Computed values

compound & symmetry & functional & result \\
\hline
γ-Ba$_4$Ta$_2$O$_9$ & P6$_3$/m & PBEsol & formation energy -3.0 eV per atom \\
CsN$_3$ & R$\bar{3}$m & SCAN0 & calculated smallest direct gap 6.218 eV \\